hydroxylated (101) surface of α-cristobalite SiO2, 4.9 OH nm⁻², all single silanols, reaction Fe(CO)5 → Fe(CO)4* + CO (neutral ligand's displacement), 1.63 nm² supercell
functional: transition-state theory on RPBE//r2SCAN+rVV10
remark: not checked against measurements
log10 of the rate of crossing the barrier in s⁻¹ (from the gas at 1 Torr, per free site, 100 °C): -24.1
log10 of the rate of crossing the barrier in s⁻¹ (from the gas at 1 Torr, per free site, 200 °C): -18.6
log10 of the rate of crossing the barrier in s⁻¹ (from the gas at 1 Torr, per free site, 300 °C): -15.1
log10 of the rate of crossing the barrier in s⁻¹ (from the gas at 1 Torr, per free site, 400 °C): -12.5

H-terminated Ge(111) (one H per surface Ge atom), etch step Cl2(g) → Cl (on a further Ge) + Cl (on a further Ge), with the surface's Ge-Ge and Ge-Ge parted, and Ge-H formed (the first reaction of Cl2 near the Ge-Ge back bond of (*Ge)2GeCl2; once the site has reacted with 1 HCl), cell area 1.25 nm²
functional: transition-state theory on r2SCAN+rVV10
remark: this method missed its lab check on barriers; a lower path may exist; another bond may react more easily
log10 of the rate of crossing the barrier in s⁻¹ (from the gas at 1 Torr, per free site, 25 °C): -2.1
log10 of the rate of crossing the barrier in s⁻¹ (from the gas at 1 Torr, per free site, 250 °C): 0.2
log10 of the rate of crossing the barrier in s⁻¹ (from the gas at 1 Torr, per free site, 600 °C): 1.5
log10 of the rate constant of crossing the barrier in s⁻¹ (from the adsorbed state, 25 °C): 3.0
log10 of the rate constant of crossing the barrier in s⁻¹ (from the adsorbed state, 250 °C): 7.2
log10 of the rate constant of crossing the barrier in s⁻¹ (from the adsorbed state, 600 °C): 9.4

β-Si3N4(0001) with surface group densities of 6.0 nm⁻² for NH2 and 6.0 nm⁻² for NH, etch step (*N)2(*NH)Si(CF3) + HCl(g) → (*N)2(*NH)SiCl + CHF3(g) (HCl replacing CF3), cell area 1.50 nm²
functional: transition-state theory on HSE06-D3(BJ)//r2SCAN+rVV10 with a ωB97M-V cluster correction
remark: r2SCAN+rVV10 missed its lab check on barriers; a higher saddle may lie on the way
log10 of the rate of crossing the barrier in s⁻¹ (from the gas at 1 Torr, per free site, 250 °C): -18.3
log10 of the rate of crossing the barrier in s⁻¹ (from the gas at 1 Torr, per free site, 600 °C): -9.6

Al2O3(1-102) (α phase, clean surface), etch step CH2F2(g) → CH2F (on 1 Al and 1 O) + F (on 1 Al) (CH2F2 breaking its C-F bond), cell area 1.22 nm²
functional: transition-state theory on RPBE//r2SCAN+rVV10
remark: not checked against measurements
log10 of the rate of crossing the barrier in s⁻¹ (from the gas at 1 Torr, per free site, 250 °C): -11.1
log10 of the rate of crossing the barrier in s⁻¹ (from the gas at 1 Torr, per free site, 600 °C): -5.9

H-terminated Si(110) (one H per surface Si atom), etch step (*Si)(*SiH)2Si• + SF4(g) → (*Si)(*SiH)2SiF + SF3(g) (the dangling bond taking F from SF4), cell area 1.25 nm²
functional: transition-state theory on HSE06-D3(BJ)//r2SCAN+rVV10 with a ωB97M-V cluster correction
remark: r2SCAN+rVV10 missed its lab check on barriers; semilocal DFT tends to lower or remove radicals' barriers
log10 of the rate of crossing the barrier in s⁻¹ (from the gas at 1 Torr, per free site, 25 °C): -2.8
log10 of the rate of crossing the barrier in s⁻¹ (from the gas at 1 Torr, per free site, 250 °C): -0.8
log10 of the rate of crossing the barrier in s⁻¹ (from the gas at 1 Torr, per free site, 600 °C): 0.5
log10 of the rate constant of crossing the barrier in s⁻¹ (from the adsorbed state, 25 °C): 6.1
log10 of the rate constant of crossing the barrier in s⁻¹ (from the adsorbed state, 250 °C): 9.1

bare AlAs (110) surface, reaction SbH3(g) → SbH2* + H* (dissociative adsorption; SbH2 goes to the Al atom and H to the As atom) at two bonded surface atoms (bare Al and bare As), cell area 1.36 nm²
functional: transition-state theory on rev-vdW-DF2//r2SCAN+rVV10
remark: r2SCAN+rVV10 missed its lab check on barriers
log10 of the rate of crossing the barrier in s⁻¹ (from the gas at 1 Torr, per free site, 400 °C): 1.4
log10 of the rate of crossing the barrier in s⁻¹ (from the gas at 1 Torr, per free site, 550 °C): 1.7
log10 of the rate of crossing the barrier in s⁻¹ (from the gas at 1 Torr, per free site, 700 °C): 1.9
log10 of the rate constant of crossing the barrier in s⁻¹ (from the adsorbed state, 400 °C): 7.3
log10 of the rate constant of crossing the barrier in s⁻¹ (from the adsorbed state, 550 °C): 8.3
log10 of the rate constant of crossing the barrier in s⁻¹ (from the adsorbed state, 700 °C): 9.0

Si0.5Ge0.5(100)-(2×1) surface, each dimer atom capped by one Cl, etch step (*Ge)(*Si)GeCl2 + Cl(g) → (*Si)GeCl3 + *Ge• (Cl• breaking the Ge-Ge back bond; once the site has reacted with 1 Cl2), at a site where one Ge atom starts bonded to Cl at 2.18, Cl at 2.27, Si at 2.44, Ge at 2.53 Å, 1.22 nm² cell
functional: transition-state theory on HSE06-D3(BJ)//r2SCAN+rVV10 with a ωB97M-V cluster correction
remark: r2SCAN+rVV10 missed its lab check on barriers; includes the strain of a crowded layer; one random arrangement of the alloy; semilocal DFT tends to lower or remove radicals' barriers; the saddle may be that of another motion; without the halogen atom's spin-orbit coupling
log10 of the rate of crossing the barrier in s⁻¹ (from the gas at 1 Torr, per free site, 600 °C): 4.7

clean InAs(110), reaction Bi(CH3)3(g) → Bi(CH3)2* + CH3* (dissociative adsorption; Bi(CH3)2 goes to the As atom and CH3 to the In atom) at two bonded surface atoms (bare In and bare As), 1.57 nm² cell
functional: transition-state theory on HSE06-D3(BJ)//r2SCAN+rVV10
remark: r2SCAN+rVV10 missed its lab check on barriers; a higher saddle may lie on the way; a lower path may exist
log10 of the rate of crossing the barrier in s⁻¹ (from the gas at 1 Torr, per free site, 400 °C): -3.0
log10 of the rate of crossing the barrier in s⁻¹ (from the gas at 1 Torr, per free site, 550 °C): -2.3
log10 of the rate of crossing the barrier in s⁻¹ (from the gas at 1 Torr, per free site, 700 °C): -1.8
log10 of the rate constant of crossing the barrier in s⁻¹ (from the adsorbed state, 400 °C): 1.4
log10 of the rate constant of crossing the barrier in s⁻¹ (from the adsorbed state, 550 °C): 3.4
log10 of the rate constant of crossing the barrier in s⁻¹ (from the adsorbed state, 700 °C): 4.8

fluorinated β-Ga2O3(010) with 2.9 terminal and 8.7 bridging F per nm², etch step HCl(g) → Cl (on 1 Ga) + H (on 1 O) (HCl splitting its H-Cl bond, starting over Ga and O), cell area 1.37 nm²
functional: transition-state theory on rev-vdW-DF2//r2SCAN+rVV10
remark: not checked against measurements; the surface is metastable, as it has a lower form
log10 of the rate of crossing the barrier in s⁻¹ (from the gas at 1 Torr, per free site, 25 °C): 4.8
log10 of the rate of crossing the barrier in s⁻¹ (from the gas at 1 Torr, per free site, 250 °C): 3.7
log10 of the rate of crossing the barrier in s⁻¹ (from the gas at 1 Torr, per free site, 600 °C): 3.3
log10 of the rate constant of crossing the barrier in s⁻¹ (from the adsorbed state, 25 °C): 5.4
log10 of the rate constant of crossing the barrier in s⁻¹ (from the adsorbed state, 250 °C): 8.5
log10 of the rate constant of crossing the barrier in s⁻¹ (from the adsorbed state, 600 °C): 10.2

otherwise clean (001) surface of GaAs in the β2(2×4) structure, reaction AsH3(g) + Cl* → AsH2* + HCl(g) (exchange with a surface group; the molecule's H atom bonds to the surface group's Cl atom, and the rest of the molecule stays on the surface) at a surface Ga atom at the trench's edge, neighbouring As atom carrying H, lateral cell area 2.55 nm²
functional: transition-state theory on rev-vdW-DF2//r2SCAN+rVV10
remark: not checked against measurements
log10 of the rate of crossing the barrier in s⁻¹ (from the gas at 1 Torr, per free site, 400 °C): -5.3
log10 of the rate of crossing the barrier in s⁻¹ (from the gas at 1 Torr, per free site, 550 °C): -3.7
log10 of the rate of crossing the barrier in s⁻¹ (from the gas at 1 Torr, per free site, 700 °C): -2.6
log10 of the rate constant of crossing the barrier in s⁻¹ (from the adsorbed state, 400 °C): 1.3
log10 of the rate constant of crossing the barrier in s⁻¹ (from the adsorbed state, 550 °C): 3.5
log10 of the rate constant of crossing the barrier in s⁻¹ (from the adsorbed state, 700 °C): 5.0